Simulation summary

Q: What does Boltzmann equation in PET-OMat, on a structure that the potential relaxed and DFT didn't give for rhombohedral K$_{2}$MgNi$_{3}$O$_{8}$ in R$\bar{3}$m (temperature: 300)?
A: The ratio of coherences' conductivity κ$_{C}$ to total lattice thermal conductivity at 300 K (Boltzmann equation, machine-learned force field) is 5 %, the relative weight of the four-phonon channel in the scattering of phonons that carry heat, from MLIP-based Boltzmann transport at 300 K is 10 % and the Λ$_{50}$ at 300 K (phonon BTE, MLIP) is 19.2 nm.

Task: estimate the Boltzmann equation in PET-MAD, on a structure that the potential relaxed and DFT didn't result for orthorhombic BaB$_{2}$Se$_{2}$S$_{2}$ in F222 (temperature: 300).
Answer: ratio of coherences' conductivity κ$_{C}$ to total lattice thermal conductivity at 300 K (Boltzmann equation, machine-learned force field) 2 %, relative weight of the four-phonon channel in the scattering of phonons that carry heat, from MLIP-based Boltzmann transport at 300 K 9 % and Λ$_{50}$ at 300 K (phonon BTE, MLIP) 22.2 nm

Q: What does Boltzmann equation in PET-MAD, on a structure that the potential relaxed and DFT didn't give for orthorhombic Ba$_{3}$Br$_{4}$Cl$_{2}$ in Amm2 (temperature: 300)?
A: The ratio of coherences' conductivity κ$_{C}$ to total lattice thermal conductivity at 300 K (Boltzmann equation, machine-learned force field) is 19 %, the relative weight of the four-phonon channel in the scattering of phonons that carry heat, from MLIP-based Boltzmann transport at 300 K is 16 % and the Λ$_{50}$ at 300 K (phonon BTE, MLIP) is 8.0 nm.

Task: estimate the Boltzmann equation in PET-OMat, on a structure that the potential relaxed and DFT didn't result for orthorhombic La$_{2}$CeO$_{5}$ in Imm2 (temperature: 300).
Answer: ratio of coherences' conductivity κ$_{C}$ to total lattice thermal conductivity at 300 K (Boltzmann equation, machine-learned force field) 10 %, relative weight of the four-phonon channel in the scattering of phonons that carry heat, from MLIP-based Boltzmann transport at 300 K 5 % and Λ$_{50}$ at 300 K (phonon BTE, MLIP) 19.3 nm

Task: estimate the Boltzmann equation in PET-MAD, on a structure that the potential relaxed and DFT didn't result for cubic NaMgSb in F$\bar{4}$3m (temperature: 300, grain: 50).
Answer: ratio of coherences' conductivity κ$_{C}$ to total lattice thermal conductivity at 300 K (Boltzmann equation, machine-learned force field) 2 %, relative weight of the four-phonon channel in the scattering of phonons that carry heat, from MLIP-based Boltzmann transport at 300 K 7 %, Λ$_{50}$ at 300 K (phonon BTE, MLIP) 47.4 nm and mean LTC in 50 nm grains at 300 K from Boltzmann transport calculations using a machine-learned force field 2.72 W/m·K

Task: estimate the Boltzmann equation in PET-OMat, on a structure that the potential relaxed and DFT didn't result for hexagonal Ce$_{2}$N$_{2}$S in P6$_{3}$/mmc (temperature: 300).
Answer: ratio of coherences' conductivity κ$_{C}$ to total lattice thermal conductivity at 300 K (Boltzmann equation, machine-learned force field) 1 %, relative weight of the four-phonon channel in the scattering of phonons that carry heat, from MLIP-based Boltzmann transport at 300 K 4 % and Λ$_{50}$ at 300 K (phonon BTE, MLIP) 32.5 nm

Q: What does Boltzmann equation in PET-MAD, on a structure that the potential relaxed and DFT didn't give for rhombohedral Zn$_{2}$Mo$_{3}$O$_{8}$ in R3m (temperature: 300)?
A: The ratio of coherences' conductivity κ$_{C}$ to total lattice thermal conductivity at 300 K (Boltzmann equation, machine-learned force field) is 2 %, the relative weight of the four-phonon channel in the scattering of phonons that carry heat, from MLIP-based Boltzmann transport at 300 K is 6 % and the Λ$_{50}$ at 300 K (phonon BTE, MLIP) is 81.8 nm.

Q: What does Boltzmann equation in PET-MAD, on a structure that the potential relaxed and DFT didn't give for Na2SrHfO4 in P2/c (temperature: 300)?
A: The ratio of coherences' conductivity κ$_{C}$ to total lattice thermal conductivity at 300 K (Boltzmann equation, machine-learned force field) is 9 %, the relative weight of the four-phonon channel in the scattering of phonons that carry heat, from MLIP-based Boltzmann transport at 300 K is 11 % and the Λ$_{50}$ at 300 K (phonon BTE, MLIP) is 21.3 nm.

Q: What does Boltzmann equation in PET-MAD, on a structure that the potential relaxed and DFT didn't give for monoclinic Ca$_{3}$PdO$_{4}$ in C2/m (temperature: 300)?
A: The ratio of coherences' conductivity κ$_{C}$ to total lattice thermal conductivity at 300 K (Boltzmann equation, machine-learned force field) is 3 %, the relative weight of the four-phonon channel in the scattering of phonons that carry heat, from MLIP-based Boltzmann transport at 300 K is 9 % and the Λ$_{50}$ at 300 K (phonon BTE, MLIP) is 19.9 nm.

Task: estimate the Boltzmann equation in PET-MAD, on a structure that the potential relaxed and DFT didn't result for CsAgHg3O4 in P-42m (temperature: 300).
Answer: ratio of coherences' conductivity κ$_{C}$ to total lattice thermal conductivity at 300 K (Boltzmann equation, machine-learned force field) 36 %, relative weight of the four-phonon channel in the scattering of phonons that carry heat, from MLIP-based Boltzmann transport at 300 K 18 % and Λ$_{50}$ at 300 K (phonon BTE, MLIP) 4.7 nm

Task: estimate the Boltzmann equation in PET-MAD, on a structure that the potential relaxed and DFT didn't result for orthorhombic BiAuO$_{3}$ in Pnma (temperature: 300).
Answer: ratio of coherences' conductivity κ$_{C}$ to total lattice thermal conductivity at 300 K (Boltzmann equation, machine-learned force field) 6 %, relative weight of the four-phonon channel in the scattering of phonons that carry heat, from MLIP-based Boltzmann transport at 300 K 9 % and Λ$_{50}$ at 300 K (phonon BTE, MLIP) 26.0 nm

Q: What does Boltzmann equation in PET-MAD, on a structure that the potential relaxed and DFT didn't give for orthorhombic RbAgLa$_{2}$Te$_{4}$ in Cmcm (temperature: 300)?
A: The ratio of coherences' conductivity κ$_{C}$ to total lattice thermal conductivity at 300 K (Boltzmann equation, machine-learned force field) is 16 %, the relative weight of the four-phonon channel in the scattering of phonons that carry heat, from MLIP-based Boltzmann transport at 300 K is 19 % and the Λ$_{50}$ at 300 K (phonon BTE, MLIP) is 10.6 nm.

Task: estimate the Boltzmann equation in PET-MAD, on a structure that the potential relaxed and DFT didn't result for monoclinic gallium tantalate in P2/c (temperature: 300).
Answer: ratio of coherences' conductivity κ$_{C}$ to total lattice thermal conductivity at 300 K (Boltzmann equation, machine-learned force field) 5 %, relative weight of the four-phonon channel in the scattering of phonons that carry heat, from MLIP-based Boltzmann transport at 300 K 4 %, Λ$_{50}$ at 300 K (phonon BTE, MLIP) 33.2 nm, a-axis lattice thermal conductivity at 300 K (BTE, machine-learned potential) 10.31 W/m·K, lattice thermal conductivity along the b axis at 300 K from the Boltzmann transport equation with a machine-learning potential 7.22 W/m·K and c-axis phonon thermal conductivity κ$_{ph}$ at T = 300 K (Boltzmann transport equation, MLFF) 11.58 W/m·K

Task: estimate the Boltzmann equation in PET-MAD, on a structure that the potential relaxed and DFT didn't result for Pb2Pt3O8 in R-3m (temperature: 300).
Answer: ratio of coherences' conductivity κ$_{C}$ to total lattice thermal conductivity at 300 K (Boltzmann equation, machine-learned force field) 4 %, relative weight of the four-phonon channel in the scattering of phonons that carry heat, from MLIP-based Boltzmann transport at 300 K 5 % and Λ$_{50}$ at 300 K (phonon BTE, MLIP) 19.4 nm

Q: What does Boltzmann equation in PET-MAD, on a structure that the potential relaxed and DFT didn't give for monoclinic Na$_{2}$HgHfO$_{4}$ in P2/c (temperature: 300)?
A: The ratio of coherences' conductivity κ$_{C}$ to total lattice thermal conductivity at 300 K (Boltzmann equation, machine-learned force field) is 28 %, the relative weight of the four-phonon channel in the scattering of phonons that carry heat, from MLIP-based Boltzmann transport at 300 K is 13 % and the Λ$_{50}$ at 300 K (phonon BTE, MLIP) is 6.0 nm.

Q: What does Boltzmann equation in PET-MAD, on a structure that the potential relaxed and DFT didn't give for rhombohedral CsInMo$_{2}$O$_{8}$ in R$\bar{3}$ (temperature: 300)?
A: The ratio of coherences' conductivity κ$_{C}$ to total lattice thermal conductivity at 300 K (Boltzmann equation, machine-learned force field) is 24 %, the relative weight of the four-phonon channel in the scattering of phonons that carry heat, from MLIP-based Boltzmann transport at 300 K is 20 % and the Λ$_{50}$ at 300 K (phonon BTE, MLIP) is 5.4 nm.